Computed values

second intermediate in the aqueous cleavage of the Si-O bond of Si(OSiH3)2(OH)-OSiH3 (a cluster model of SiO2) by water (helped by F⁻), 3 further explicit waters, etchant at 1 mol/L, associative path; at this point: adduct by ωB97M-V/SMD//B3LYP-D4 → WBI(Si–O_leaving) 0.52, q_IAO(central Si) 1.85 e, IAO partial charge of the leaving oxygen atom -1.01 e
B-doped wurtzite GaN with B on 6.25% of cation sites, unstressed, disorder represented by a single Ga₄₅B₃N₄₈ quasirandom cell by r2SCAN (remark: the same calculation in r2SCAN+rVV10 missed its lab check) → ordinary component of the high-frequency dielectric tensor, E ⊥ c 5.37, high-frequency dielectric constant parallel to the c axis 5.54
2H polytype of WS₂ (P63/mmc) with bromine replacing 6.25% of the sulfur (2.3×10²¹ dopant atoms per cm³), bulk layered structure, periodically repeated neutral impurities, r2SCAN+rVV10 lattice of the pure host, spin-orbit coupling not included by r²SCAN on r²SCAN+rVV10 geometries (remark: not checked against measurements) → change in VBM energy due to doping, with the host atom cores as reference -0.054 eV, band-unfolding weight of the VBM state 97 %, Br-projected weight of the valence-band edge 0.4 %, shift of the conduction band minimum on doping, referenced to the host atomic cores -0.252 eV, conduction-band-edge spectral weight after doping 83 %, atom-projected weight of Br at the conduction band edge E_C 5.0 %
Si2N2O (space group Cmc21), vacancy of N, charge 0, spin 1/2, about C1 symmetry, nucleus: O with 2 Si at 1.63 to 1.64 Å, 3.88 Å from the atom with the most spin by DD-PBE0 on HSE06 geometries (remark: a lower, rearranged state exists; the state is in doubt) → isotropic hyperfine parameter a for ¹⁷O -27.7 MHz, ¹⁷O dipolar hyperfine coupling T (A∥ = a_iso + 2T) -2.25 MHz, eQV_zz/h at the ¹⁷O nucleus -5.64 MHz, Voronoi atomic spin population ρ 0.015 electrons
a-Si₃N₄ with 4.3 NH₂/nm² and 4.3 NH/nm², reaction N-H* + MoCp2H2 → N-MoH(C5H5)2* + H2 (MoCp2H2 = bis(cyclopentadienyl)dihydridomolybdenum), 1.16 nm² supercell by rev-vdW-DF2//r²SCAN+rVV10 (remark: r2SCAN+rVV10 missed its lab check on barriers; its edge-sharing tetrahedra may be unusually reactive; one patch of a glass that a learned potential made; the slab has a lower form) → activation barrier from the adsorbed state 2.59 eV, transition-state energy relative to the separated reactants 1.83 eV
reaction MoF₆* + H* → MoF₅* + HF* on Si-terminated Mo₅Si₃(110) by rev-vdW-DF2 (remark: this method missed its lab check; a much lower path may exist; DFT didn't follow the whole path) → E_TS − E_IS, with the reactants adsorbed separately as the initial state 1.65 eV
bare RuAl(110), surface Ru atom (bonded to 6 Al and 4 Ru, and to O and Mo of the adsorbate; level with the adsorbate-free surface's top heavy atom) beside intact adsorbed MoO2Cl2, coverage 1.00 per nm² by r²SCAN+rVV10 (remark: partly dissociated, with a bond stretched by over 18%; at best metastable, as a reacted form is lower) → shortest Ru–Al bond length 2.58 Å, maximum Ru–Al bond length 2.67 Å, min. Ru-Ru bond distance 2.89 Å, longest Ru–Ru bond 2.98 Å, Ru–O(ads) bond length 2.10 Å, Ru–Mo(ads) bond length 2.50 Å
aqueous oxidation of the Si-Si bond of Si(OSiH3)2(SiH3)-SiH3 (a cluster model of silicon under its native oxide) by HO2⁻, 1 M etchant, +3 explicit H2O, multi-step oxidation by LC-ωPBE-D3(BJ)/SMD//B3LYP-D4 (remark: this method missed its lab check) → complexation free energy at 25 °C (reactant complex minus separated reactants) 23.3 kJ mol⁻¹, free energy ΔG of the reaction intermediate referenced to infinitely separated reactants (adduct, 25 °C) 0.4 kJ mol⁻¹, G_rel of TS2 (Si–O formation, Si–Si and O–O scission, 25 °C, zero at isolated reactants) 35.1 kJ mol⁻¹, Gibbs free energy of the product complex relative to the separated reactants at 25 °C -546.0 kJ mol⁻¹
amorphous 4:2:3 indium-gallium-zinc oxide, O atom (bonded to 2 In and 1 Ga; 3.68 Å from the defect) at an O vacancy holding one H (charge -1; as H on metal; the missing O was bonded to 1 In, 1 Ga and 2 Zn; nearest metals Ga at 1.7 Å, Zn at 2.1 Å, In at 2.5 Å, Zn at 2.9 Å and Zn at 3.5 Å) by LAK on r²SCAN geometries (remark: such values missed their lab check; a learned potential made the glass; it may ionize in a larger cell; metals trap two of the electrons, and in HSE06 such forms are almost never as stable as charge +1) → oxygen-17 quadrupolar coupling C_Q -3.82 MHz
ferroelectric orthorhombic HfO₂, v_{O}-v_{O} associate, charge +1, spin 1/2, on the O site with 3 Hf at a mean 2.10 Å and the O site with 4 Hf at a mean 2.18 Å, about C1 symmetry, nucleus: Hf with 6 O at 2.03 to 2.20 Å, 5.12 Å from the atom with the most spin by r²SCAN on HSE06 geometries (remark: the electron may be partly the host's own) → Voronoi atomic spin population ρ 0.030 electrons
surface reaction CH₃C(CH₂)CHC(CH₃)CH₂O_ads → CH₃C(CH)CHC(CH₃)CH₂O_ads + H_ads on single-crystal Ru(101̄1) by RPBE//rev-vdW-DF2 → E_a from the adsorbed reactant 0.56 eV
gaseous ZrCpF3⁺, doublet, cation of: (cyclopentadienyl)trifluorozirconium by ωB97X-D3(BJ) → maximum F–Zr–F valence angle 114 °
acetic acid adsorbed on fluorinated bixbyite Y2O3(111), with 3.1 bridging F per nm², non-dissociative adsorption, θ = 0.52 nm⁻² by r²SCAN+rVV10 (remark: not checked against measurements; at best metastable, as a reacted form is lower in r2SCAN+rVV10) → E_slab+ads − E_slab − E_ads,free -1.39 eV
Mg_Ga near the a-Al₂O₃/a-InGaZnO₄ interface, at a depth of 2.3 Å in amorphous InGaZnO₄ from interface 1 by TASK (remark: one site in one model; the glass itself may hold the carrier; includes a wider rearrangement of the stack; the same calculation in HSE06 missed its lab check) → ε(+1/-1) − E_VBM, a-InGaZnO₄ 0.32 eV
As on Ga's site with added H near the interface of Al2O3 on As-terminated In0.5Ga0.5As(001), 8.3 Å deep in In₀.₅Ga₀.₅As, interface 1, top As-terminated In₀.₅Ga₀.₅As(001)/Al₂O₃ interface by r2SCAN (remark: one site in one model; not checked against measurements) → binding energy of H relative to a free H atom (positive if bound), charge state 0 before and after binding 1.83 eV
wurtzite GaN (space group P6₃mc), Na_{Ga} defect, charge -1, spin 1/2, about Cs symmetry, nucleus: Ga with 4 N at 1.94 to 1.96 Å, 3.44 Å from the atom with the most spin, mean of 2 alike by HSE06 → ⁶⁹Ga nuclear quadrupole coupling eQV_zz/h 4.15 MHz, electric field gradient asymmetry parameter 0.64, Voronoi atomic spin population ρ -0.001 electrons, p contribution to the site's PAW-sphere spin magnetisation -0.001 electrons
hydroxylated α-Al₂O₃(0001) with a bridging OH density of 15.3 nm⁻², band of the Al-O stretch of OH bonded to two Al (mixed with the motion of the slab's own bonds; one mode per cell) at the reacting site after the step O-HfCl3* + H2O → O-HfCl2(OH)* + HCl (earlier: HfCl4 binds at O-H and loses Cl as HCl), cell area 1.4 nm² by r²SCAN+rVV10 (remark: the product may have lower forms) → d_avg of the bonds involved in the stretching mode 1.799 Å, longitudinal Cartesian force constant between the bonded atoms 11.9 eV/Å²
wurtzite OZn (space group P6₃mc), Au_{Zn} defect, charge 0, spin 1/2, about Cs symmetry, nucleus: O with 4 Zn at 1.98 to 2.00 Å, 3.02 Å from the atom with the most spin by HSE06 → ¹⁷O principal hyperfine coupling constant (smallest in magnitude) -15.4 MHz, intermediate-magnitude principal value of the ¹⁷O hyperfine tensor -15.5 MHz, principal component of A(¹⁷O) with the largest absolute value -31.4 MHz, core-polarisation term of the isotropic ¹⁷O HFCC 4.20 MHz
non-crystalline InGaZnO₄ formed by cooling at 270 kelvin per picosecond, In atom (bonded to 5 O at 2.05 to 2.22 Å), quenched structure 8, no defects by r²SCAN with semicore states (remark: such values missed their lab check, which had only other elements; a learned potential made the glass) → C_Q (e²qQ/h) of ¹¹⁵In 297 MHz
bare Ru(0001) vs. a-SiO₂ (4.1 OH/nm²), initial uptake of (tert-butylimido)tris(dimethylamido)tantalum after the inhibitor aniline (100 Pa; a full layer wherever it stays), P_prec = 10 Pa by transition-state theory on rev-vdW-DF2//r²SCAN+rVV10 (no better than guessing on published processes) (remark: this method missed its lab check on sticking probabilities; first steps on ideal surfaces, not a film's selectivity; one patch of a glass that a learned potential made; the slab has a lower form; this approach missed its lab check on selectivity; uptake on Ru(0001) is rough) → lg of the substrate-to-substrate uptake rate ratio, Ru(0001) divided by SiO₂, T = 150 °C -7.1, lg of the substrate-to-substrate uptake rate ratio, Ru(0001) divided by SiO₂, T = 250 °C -7.9, lg of the substrate-to-substrate uptake rate ratio, Ru(0001) divided by SiO₂, T = 350 °C -8.2
otherwise H-covered Si(001)-2×1 with unrebonded SB steps, reaction SiH3Cl(g) → SiH3* + Cl* (dissociative adsorption) at two neighbouring atoms of a step's edge (bare Si and bare Si), 4.73 nm² cell by r²SCAN+rVV10 (remark: not checked against measurements) → E_ads before reaction (negative = bound) -0.30 eV, ΔE_rxn from the separated reactants to the product -2.30 eV
an isolated pair of neutral Br and Lu atoms, lowest electronic state found, positive if the Lu end is positive by scalar-relativistic r²SCAN → dipole moment function μ(R) at R = 0.8 Å 1.29 D, dipole moment function μ(R) at R = 0.9 Å -1.11 D, dipole moment function μ(R) at R = 1 Å -1.84 D, dipole moment function μ(R) at R = 1.1 Å -2.20 D, dipole moment function μ(R) at R = 1.2 Å -2.00 D, dipole moment function μ(R) at R = 1.3 Å -1.04 D
isolated neutral Na–Pd atom pair, lowest-energy electronic solution found, vs. two non-interacting atoms by scalar-relativistic PBE0 (remark: not checked against measurements) → interatomic potential energy U(r) at r = 0.5 Å 987.1 eV, interatomic potential energy U(r) at r = 0.6 Å 553.7 eV, interatomic potential energy U(r) at r = 0.7 Å 330.7 eV, interatomic potential energy U(r) at r = 0.8 Å 205.7 eV, interatomic potential energy U(r) at r = 0.9 Å 130.9 eV, interatomic potential energy U(r) at r = 1 Å 83.88 eV
clean (0001) surface of cobalt, surface Co atom (bonded to 9 Co, and to Mo of the adsorbate; 0.2 Å below the adsorbate-free surface's top heavy atom) beside the adsorbed product of the step MoOCl4 → MoOCl3* + Cl*, coverage = 1.19/nm2 by RPBE ΔSCF on r²SCAN+rVV10 geometries (remark: its lab check passed, but had no case like this; the product may have lower forms; about the mean of a spin-split line) → Co 2p3/2 binding energy shift relative to the substrate peak 0.14 eV
Ir(111), with a quarter layer of O in fcc hollows (2×2), Cl atom (bonded to Ir of the surface; one of 3 alike) of reacted GeCl4 (split into ClGe (on Ir) and 3 × Cl (on Ir)), coverage 0.98 per nm² by PBEsol ΔSCF on r²SCAN+rVV10 geometries (remark: not checked against measurements; other products may be lower) → BE(Cl 2p3/2) + Φ(adsorbate-free surface) − BE(Cl 2p3/2, Cl bonded to Ge in GeCl₄ gas) -3.68 eV
amorphous 1:3:2 indium-gallium-zinc oxide, O atom (bonded to 2 Ga and 1 Zn; 2.58 Å from the defect) at an O vacancy holding one H (charge -1; as H on metal; the missing O was bonded to 2 In, 1 Ga and 1 Zn; nearest metals Ga at 1.8 Å, In at 1.9 Å, Zn at 2.6 Å, In at 3.0 Å and Ga at 3.6 Å) by r2SCAN (remark: not checked against measurements; a learned potential made the glass; it may ionize in a larger cell; metals trap two of the electrons, and in HSE06 such forms are almost never as stable as charge +1; without the cell's charged background, about 0.2 eV higher per unit of positive charge; with the core hole its sign may differ) → O 1s XPS binding energy shift (initial-state approximation) referenced to the mean of all O sites in the defect-free film -0.14 eV, initial-state O 1s core-level binding energy shift relative to the same atom in the defect-free structure 0.25 eV
bare copper(111), reaction Hf(NMe2)4 → Hf(NMe2)3* + NMe2* (Hf(NMe2)4 = tetrakis(dimethylamido)hafnium) at a full inhibitor layer of 1-octanethiol (bound by OctSH → C8H17S* + ½ H2; 6.1 per nm²), less one molecule per cell,, 1.48 nm² supercell, gas pressure 10 Pa by transition-state theory on rev-vdW-DF2//r²SCAN+rVV10 (remark: not checked against measurements; a surface atom is drawn up, over an unknown barrier; from a constrained structure, not a true saddle; the inhibitors move aside, over an unknown barrier; with estimated vibrations) → decadic logarithm of the rate coefficient in s⁻¹ for reaction out of the adsorbed state at 250 °C -60.0
polar orthorhombic (Pca21) Hf0.5Zr0.5O2 with Ca on 6.25% of the cation sites and W on 6.25% of the cation sites, stress-free, one quasi-random Hf14Zr14Ca2W2O64 cell by r2SCAN (remark: not checked against measurements) → orientationally averaged ε_∞ 4.93
bare Mo(110), reaction Hf(NMe2)4 → C8H23HfN4* + H* (by C-H scission; Hf(NMe2)4 = tetrakis(dimethylamido)hafnium) at a full inhibitor layer of butanal (bound by butanal → C4H7O* + ½ H2; 5.9 per nm²), 1.54 nm² cell by optB88-vdW//r²SCAN+rVV10 (remark: not checked against measurements; a product has no bond to the surface, and might desorb) → energy of the adsorbed products relative to the separated reactants 0.38 eV
reactant complex of the gas-phase abstraction Ni(acac)2 + CH3 → Ni(CH3C(O)CHC(CH2)O)(acac) + CH4, quartet; acac: acetylacetonate by ωB97X-D3(BJ) → Hirshfeld charge of the first reactant fragment -0.01 e, spin density summed over the first reactant's atoms 2.05
splitting of AuCl(N₂)⁺ in vacuum into neutral AuCl and the N₂ cation by ωB97M-V//ωB97X-D3(BJ) (remark: not checked against measurements) → dissociation energy (T = 0 K) 6.99 eV
H interstitial near the interfaces of HfO₂ on SiO₂ on Si(110), 2.3 Å into the amorphous HfO2 from interface 3, the second interface of SiO2 with HfO2, bonded to 1 O at charge +1, bonded to 3 Hf at charge -1, Fermi level at the VBM of Si, against H2 molecules by r2SCAN (remark: one site in one model; not checked against measurements) → formation energy of the 0 charge state 2.22 eV, formation energy of the -1 charge state 1.54 eV